Simulation summary

BiTeS (C2/m, #12), (110) slab, thickness t = 8.2 Å | optPBE-vdW (remark: doubtful) | work function 4.40 eV
Pb2CdTe3 (P-3m1, #164), (11-20) slab, thickness t = 11.1 Å | TASK | VBM depth below vacuum 4.86 eV
Mg8Ga (I4/mmm, #139) | PBEsol | E_form -0.03 eV/atom
Ga3AlP2As2 (Pm, #6), neutral interstitial Li, vs. pure elements, 32 atoms/cell | PBEsol | energy of formation 0.47 eV
Sc4Au3Cu (P4/mmm) | PBEsol | density of states within about 0.4 eV of the Fermi energy 0.847 states/eV per atom
Y2Pd4GaGe3 (C222, #21), As on the Ge site (4-fold site), on 1 of 9 sublattice sites | BEEF-vdW | density of states within about 0.4 eV of the Fermi energy 0.517 states/eV per atom
Sc4CNSe2 (P2/m, #10), neutral vacant C site, vs. pure elements, 32 atoms/cell | PET-OMAD-S (machine-learned potential) | energy of formation 2.06 eV
RhCu2Al3 (P-3m1, #164), (11-20) slab, thickness t = 4.2 Å | HISS (remark: doubtful) | density of states within about 0.2 eV of the Fermi energy 0.291 states/eV per atom
Cs2CaSe2 (Ibam, #72) | PET-OMAD-S (machine-learned potential) | Hill shear modulus 5.48 GPa | Hill Young's modulus EH 14.85 GPa | Poisson's ratio (Voigt–Reuss–Hill average) 0.355 | polycrystalline longitudinal elastic wave velocity vl 2.529 km/s | transverse sound velocity vt of the polycrystalline aggregate 1.200 km/s | ΘD (elastic) 117.1 K
In4GaTe5 (Immm, #71), (001) slab, thickness t = 10.8 Å | r2SCAN | surface energy per unit area 0.33 J/m^2
BaPdAgZn (R3m, #160), (11-20) slab, thickness t = 6.7 Å | r2SCAN+D3(BJ)-ATM | density of states within about 0.2 eV of the Fermi energy 0.347 states/eV per atom
MnAu5In (P4/mmm, #123) | r2SCAN | cell volume per atom 19.1 Å^3/atom
La2S3 (Fddd, #70) | HSE06 | mass density 3.925 g/cm³ | nearest-neighbor distance averaged over all atoms 2.857 Å | a 8.546 Å | b 11.81 Å | c 25.09 Å | average distance d_avg from S to the 4 nearest atoms 2.900 Å [experimental value: La2S3 (phase not stated): density 4.93 g/cm³]
Na4TlI5 (Immm), (001) surface, 11.5 Å film | HSEsol | calculated Eg 3.60 eV
In5AlP3As3 (P1, #1), Sb on the P site (site 3 of 3), on 1 of 6 sublattice sites | LDA (remark: doubtful: it includes the strain energy of another functional's geometry) | substitution energy 0.68 eV
InGaSSe (C2/m, #12), Pb on the Ga site, on 1 of 6 sublattice sites | rVV10 | substitution energy 0.76 eV
La5Ag3 (P4/mmm, #123), (110) slab, thickness t = 10.6 Å | MACE-MPA-0 (machine-learned potential) | surface energy per unit area 0.68 J/m^2
WAs2 (C2/m), V substituting for W, 1 in 12 | HSE06 | substitution energy -1.17 eV
Ti2NbCN2 (I4mm, #107) | HSE12+SOC | calculated Eg 0.00 eV
La6Hf2Sc (Immm) | LAK (remark: doubtful: it includes the strain energy of another functional's geometry) | E_form 0.25 eV/atom
Ba2RuO2Se2 (C2/m, #12), (010) slab, thickness t = 4.0 Å | PBEsol | total magnetic moment per atom 0.29 Bohr magnetons per atom
V2MnPd8, (100) slab, film thickness ~13 Å, plane indexed on the ordered lattice, Ag replacing the outermost Pd atoms | HSE12s (remark: doubtful) | work function 3.74 eV
Co2PdNi4 (R-3m, #166) | r2SCAN+rVV10 | total magnetic moment per atom 1.01 Bohr magnetons per atom
Ni6GeTe2 (I4mm), (100) surface, 3.7 Å film | r2SCAN | work function 4.59 eV